Computed values

fülöppite Pb$_3$Sb$_8$S$_{15}$ by r²SCAN+rVV10 shifted to the HSE06 gap => zero-frequency electronic refractive index 3.12, high-frequency dielectric constant ε$_∞$ 9.72, n at 589 nm 3.66, long-wavelength refractive-index anisotropy 0.373, birefringence (λ = 589 nm) 0.623, direct absorption edge (α = 1 μm⁻¹) 2.34 eV
tetragonal tin monoselenide (SnSe) in I4/m by r²SCAN+rVV10 => formation energy relative to the convex hull 121 meV per atom, energy of cohesion 3.44 eV atom⁻¹, ρ$_{calc}$ 5.05 g/cc, formation energy with SOC -0.349 eV atom⁻¹; vs experiment: SnSe (Pnma): cohesive energy 619 kJ/mol (heats of formation), density 6.18 g/cm³ (theoretical (fully dense) density), formation enthalpy -92 kJ/mol (298 K)